DFT results

Formula & Symmetry & Theory & Compression modulus [GPa] \\
\hline
Y₅Ge₃ & P6₃/mcm & r2SCAN+rVV10 & 76 \\